DFT results

According to SevenNet-l3i5 (machine-learned potential), monoclinic ordered Sr0.75Ca0.25O3 in C2 (+3.6% shear deformation between [010] and [001]) (remark: doubtful: it relaxed to a cell whose proportions differ from the given one's by over 8%) has a strain energy per atom of 1.307 meV atom⁻¹ and a τ_shear of 0.799 GPa.
According to MACE-MPA-0 (machine-learned potential), monoclinic MnTiVO4 in Cm (+1.6% equibiaxial strain in (010), other strain components zero) has a strain energy per atom of 5.635 meV atom⁻¹ and an avg. in-plane stress (+ = tension) of 4.838 GPa.
According to PET-OMAD-S (machine-learned potential), palladosilicide (Pd2Si) (biaxial ε∥ = -3%, (11-20) plane) has a strain energy per atom of 12.61 meV atom⁻¹ and an avg. in-plane stress (+ = tension) of -4.750 GPa.
According to SevenNet-l3i5 (machine-learned potential), MoWO6 in P4mm (-2.4% uniaxial strain along [110]) has a strain energy per atom of 11.40 meV atom⁻¹ and a uniaxial stress (tension positive) of -10.31 GPa.